Calculated properties

With PBEsol, we obtain for a Ta2NbW5(100) slab in I4/mmm (11.3 Å film) a computed band gap Eg of 0.0 eV.
With PBEsol+DMFT, we obtain for Co6Pt2Ni in C2/m a largest long-lived d-shell local moment in the paramagnetic state of 0.937 Bohr magnetons, a largest instantaneous d-shell magnetic moment of 1.674 Bohr magnetons and a ratio of the quasiparticle effective mass to the band mass of 2.344.
Calculations on Sc3AsSe2 in C2/m with r2SCAN yield a ΘD (elastic) of 394.5 K.
With HSE06, we obtain for an aluminum dopant on an indium site in BaCu3InS4 in Ama2 (1 in 4) a substitution energy of -1.4 eV.
Calculations on a M-type GdTaO4(010) slab (16.5 Å film) with EV93 yield a highest spin moment of any atom of 6.757 Bohr magnetons.
With r2SCAN, we obtain for a ScSi(001) slab in Pnma (5.3 Å film) a mean NN distance of 2.560 Å, a height difference between the highest and lowest nuclei in the film of 3.986 Å and a shortest interatomic contact of 2.412 Å.
Calculations on a Rb2LaOsO6(110) slab in Fm-3m (6.0 Å film) with r2SCAN yield a mean NN distance of 2.094 Å, a height difference between the highest and lowest nuclei in the film of 5.121 Å and a shortest interatomic contact of 1.752 Å.
With PBEsol, we obtain for a LaPt2Ge(001) slab in Cmcm (12.5 Å film) a density of states N(E) averaged over approximately EF ± 0.2 eV of 0.472 states/eV per atom.
Calculations on Ta6NbVC4 in P3m1 with BEEF-vdW yield a computed energy gap between occupied and unoccupied states of 0.000 eV.
With N12, we obtain for ordered Sn0.6Si0.1Ge0.3 in Imm2 a density of states N(E) averaged over approximately EF ± 0.4 eV of 0.101 states/eV per atom.
Calculations on KNaTaNbS6 in P1 with PBEsol yield a bulk modulus of 35 GPa.
Calculations on a SnBiSe3(010) slab in P21/m (4.0 Å film) with HSE06 yield an E_vac − E_VBM of 4.8 eV.
Calculations on a europium dopant on a strontium site in Sr2Ag4ZnSn3 in C222 (1 in 6) with PBEsol yield a substitution energy of -0.1 eV.
Calculations on TiMoAg3Al3 in Pmmm with PET-OMAD-S (machine-learned potential) yield an average volume per atom of 16 Å^3/atom.
Calculations on MnPd2Al4 in C2/m with TM yield a total magnetic moment per atom of 0.4 μB/atom.
Experimentally, Ru (P63/mmc) has a work function of 4.73 eV (contact potential difference). With r2SCAN, we obtain for a Ru(11-20) slab in R-3m (6.7 Å film) an electron work function of 4.5 eV.
With PET-OMat-S (machine-learned potential), we obtain for BaMo3Te3 in P63/m a single-crystal elastic constant C44 of 29.18 GPa, a VRH Poisson's ratio of 0.264, a longitudinal wave speed cL in a polycrystal of 3.275 km s⁻¹, a transverse acoustic velocity vT in polycrystalline form of 1.855 km s⁻¹ and a ΘD (elastic) of 204.8 K.
Calculations on a free-standing 2D crystal of Hf2Pt2S3Se5 in Cm (2 layers) with sX-LDA (remark: doubtful) yield a conduction band minimum below the vacuum level of 5.2 eV.
Calculations on Hf5TaFe4 in P4/mmm with BEEF-vdW yield a density of states N(E) averaged over approximately EF ± 0.2 eV of 0.556 states/eV per atom.
With PBEsol+DMFT, we obtain for a palladium dopant on a nickel site in Mn4NiAuN2 in P-6m2 (1 in 4) a largest long-lived d-shell local moment in the paramagnetic state of 3.644 Bohr magnetons and a largest instantaneous d-shell magnetic moment of 3.815 Bohr magnetons.
With HSEsol, we obtain for a phosphorus dopant on a tellurium site in La5InTe4 in I4/m (1 in 16) a density of states N(E) averaged over approximately EF ± 0.4 eV of 0.354 states/eV per atom.
With PBEsol, we obtain for CoCu2 in I4/mmm a density of states N(E) averaged over approximately EF ± 0.4 eV of 0.874 states/eV per atom, a spin polarization near the Fermi level of -60.44 %, an isotropic shear modulus μ (Hill approximation) of 66.35 GPa, an aggregate Young's modulus Y (VRH) of 177.8 GPa, a single-crystal elastic constant C11 of 312.1 GPa and a single-crystal elastic constant C12 of 98.98 GPa.
Calculations on a LiAuH2(11-20) slab in R-3m (7.8 Å film) with r2SCAN yield an E_surf of 0.4 J/m².
With vdW-DF-C09, we obtain for a neutral vacancy on the sulfur sublattice (site 2 of 7) in Mo3ReS7Te in Pm (24-atom cell) a density of states N(E) averaged over approximately EF ± 0.4 eV of 0.394 states/eV per atom, a total spin magnetic moment of the cell of 0.002 Bohr magnetons and a highest spin moment of any atom of 0.001 Bohr magnetons.